{"formula": "amorphous InGaZnO₄ (a-InGaZnO₄)", "case": "O atom (neighbours Ga at 1.90 Å (which has 4 O), Zn at 2.14 Å (4 O), In at 2.18 Å (4 O), Zn at 2.22 Å (4 O); 2.51 Å from the defect) at an O vacancy (charge +2; the missing O was bonded to 1 Ga and 3 Zn; nearest metals Zn at 2.1 Å, Zn at 2.1 Å, Ga at 2.1 Å, Zn at 2.3 Å and Ga at 3.1 Å), 1 eV smearing, energy calibration from the experimental ZnO peak position", "xc": "r2SCAN with half a core hole", "remark": "such values missed their lab check; a learned potential made the glass", "onset of the O K-edge absorption (where the cross-section reaches 0.25 Mb) [eV]": 531.71, "centroid of the O K-edge absorption (over 528 to 548 eV) [eV]": 538.24, "peak energy of the O K-edge absorption (1st of 3 peaks) [eV]": 534.4, "peak energy of the O K-edge absorption (2nd of 3 peaks) [eV]": 536.4, "peak energy of the O K-edge absorption (3rd of 3 peaks) [eV]": 542.9}